Computed values

Task: estimate the DFT (PBEsol) result for a Pd-for-Ag substitution in monoclinic SrAgZn2In in C2, no. 5 (substituted fraction x = 1/5).
Answer: D(E) averaged from about 0.4 eV below to about 0.4 eV above EF 0.506 states/eV per atom

Task: estimate the GAM result for the (110) face of tetragonal Rh4PtGa5 in P4/mmm, no. 123 (4.1 Å thick layer).
Answer: WF 4.59 eV